First-principles data

| Formula | Space group | Case | Theory | Result |
|---|---|---|---|---|
| Sn3Bi2Se3Te3 | C2/m | +3% biaxial strain in the (010) plane, other dimensions held | PBEsol | D(E) averaged from about 0.4 eV below to about 0.4 eV above E<sub>F</sub> 0.322 states/eV per atom; total energy per atom referenced to zero strain 17.70 meV per atom; direction-averaged in-plane stress σ<sub>ip</sub> (positive for tension) 2.946 GPa |
| HgAlInS<sub>2</sub>Te<sub>2</sub> | C2 | - | PET-MAD-S 1.6 (machine-learned potential) | lowest optical-branch frequency at the BZ center (negative for an imaginary mode) 36.53 cm^-1 |